Computed values

SnSi3O8 in #5
functional: PBE
electron band mass: 0.81 m_e

TaV3C4 in #221
functional: PBEsol
minimum optical phonon frequency ω_min at the Γ point (imaginary modes negative): 192.1 cm⁻¹